Simulation summary

Task: estimate the r2SCAN+rVV10 result for Rb3K2TlI6 (#12).
Answer: energy of formation -1.53 eV per atom

Task: estimate the r2SCAN+rVV10 result for Ba8RuAg2 (C2/m).
Answer: energy of formation 0.00 eV per atom